Computed values

| Formula | Case | Theory | Remark | Result |
|---|---|---|---|---|
| bare RuAl(110) | surface Ru atom (bonded to 6 Al and 4 Ru, and to C and Ga of the adsorbate; 0.2 Å above the adsorbate-free surface's top heavy atom; one of 2 alike) beside intact adsorbed GaMe3, coverage 1.00 per nm² | r2SCAN ΔSCF on r2SCAN+rVV10 geometries | its lab check passed, but had no case like this; at best metastable, as a reacted form is lower | core-level Ru 3d5/2 binding-energy shift (relative to the substrate's own line) 0.13 eV; initial-state part of the Ru 3d5/2 shift (relative to the substrate's own line) 0.21 eV; final-state (screening) part of the Ru 3d5/2 shift (relative to the substrate's own line) -0.08 eV |
| Ru(0001)-p(2×2)-O (θ = 1/4, hcp sites) | Ru atom (bonded to 10 C) of intact adsorbed Ru(EtCp)2, adsorbed at an areal density of 0.99/nm² | RPBE ΔSCF on r2SCAN+rVV10 geometries | not checked against measurements; less sure for a transition metal in a compound | core-level Ru 3d5/2 binding-energy shift (relative to Ru bonded to 10 C in gaseous Ru(EtCp)2, after adding the adsorbate-free surface's work function) -0.24 eV |